* MnCu4Sn (F-43m): r²SCAN net magnetization 0.00 μB per atom
* W₄NiOs₅ (#38): r²SCAN net magnetization 0.00 μB per atom
* AsP (Fm-3m): r²SCAN net magnetization 0.00 μB per atom
* LiMgCoB₆ (#51): GGA-PBEsol net magnetization 0.00 μB per atom